Computed values

Within r²SCAN+rVV10 on rescaled r²SCAN geometries, H trapped at a vacancy of Ni in NiSi2 (space group Fm-3m) (remark: not checked against measurements) is found to have a log10 of the vacancies per host atom needed to trap half of the H (100 °C) of -10.4, a log10 of the vacancies per host atom needed to trap half of the H (400 °C) of -6.4 and a log10 of the vacancies per host atom needed to trap half of the H (800 °C) of -4.2.